Q: What does PBEsol give for Ga (R-3m)?
A: The DOS near E_F (about ±0.4 eV) is 0.273 states/eV per atom.

Q: What does MS2 give for Nb5MoC3B3 (P3m1, #156) (at 5 GPa)?
A: The DOS near E_F (about ±0.4 eV) is 0.416 states/eV per atom.

Task: estimate the PBE result for MnS2 (manganese disulfide) (Fd-3m, #227).
Answer: DOS near E_F (about ±0.4 eV) 0.351 states/eV per atom, spin polarization ratio near the Fermi energy -12.45 % and maximum spin magnetic moment on a single atom 2.754 Bohr magnetons
In the lab, MnS2 (pyrite, Pa-3) shows an ordered moment of 5 μB (for Mn).

Task: estimate the r2SCAN+D3(BJ) result for W3NbS4Te4 (P3m1, #156) ((0001) biaxial strain, ε = +1.2%) (remark: doubtful).
Answer: DOS near E_F (about ±0.4 eV) 0.224 states/eV per atom

Task: estimate the PBEsol result for La2CoNi7Zn2 (P-6m2, #187) ((0001) biaxial strain, ε = +2%).
Answer: DOS near E_F (about ±0.4 eV) 0.908 states/eV per atom, spin polarization ratio near the Fermi energy -30.25 %, maximum spin magnetic moment on a single atom 1.128 Bohr magnetons, energy difference ΔE with respect to the unstrained lattice 7.753 meV atom⁻¹ and mean in-plane normal stress in the tension-positive convention 4.249 GPa

Q: What does PBEsol give for PdAs (Cmc21, #36)?
A: The DOS near E_F (about ±0.4 eV) is 0.418 states/eV per atom.

Q: What does PBEsol give for AuAg2CuIn12 (Pmm2, #25) ((100) biaxial strain, ε = +0.8%)?
A: The DOS near E_F (about ±0.4 eV) is 0.353 states/eV per atom and the mean in-plane normal stress in the tension-positive convention is 0.496 GPa.

Q: What does PBEsol give for ordered Hf0.25Zr0.75Se2 (C2/m, #12)?
A: The DOS near E_F (about ±0.4 eV) is 0.341 states/eV per atom.

Task: estimate the optB88-vdW result for TiCoSi (Pnma) (+3% uniaxial strain along [010], other dimensions held).
Answer: DOS near E_F (about ±0.4 eV) 0.840 states/eV per atom

Q: What does WC give for CrFe2B3 (Amm2, #38)?
A: The DOS near E_F (about ±0.4 eV) is 0.636 states/eV per atom, the spin polarization ratio near the Fermi energy is -17.12 % and the maximum spin magnetic moment on a single atom is 1.726 Bohr magnetons.

Q: What does PBE give for CrTiRu2O8 (P2/m, #10) (remark: doubtful)?
A: The DOS near E_F (about ±0.4 eV) is 0.759 states/eV per atom.

Task: estimate the PBEsol result for ordered YAlGe0.75Si0.25 (Amm2, #38) ((001) biaxial strain, ε = +2%).
Answer: DOS near E_F (about ±0.4 eV) 0.316 states/eV per atom, energy difference ΔE with respect to the unstrained lattice 8.330 meV atom⁻¹ and mean in-plane normal stress in the tension-positive convention 3.362 GPa

Task: estimate the PBE result for Y2HfNbO7 (Cm, #8).
Answer: DOS near E_F (about ±0.4 eV) 0.150 states/eV per atom

Task: estimate the PBEsol result for Nb2MoRu9 (P4/mmm, #123) (at 6 GPa).
Answer: DOS near E_F (about ±0.4 eV) 1.012 states/eV per atom

Q: What does rev-vdW-DF2 give for MgCuO2 (P4mm) (at 16 GPa)?
A: The DOS near E_F (about ±0.4 eV) is 0.262 states/eV per atom.

Task: estimate the rSCAN result for InAgO (Cmme, #67).
Answer: DOS near E_F (about ±0.4 eV) 0.132 states/eV per atom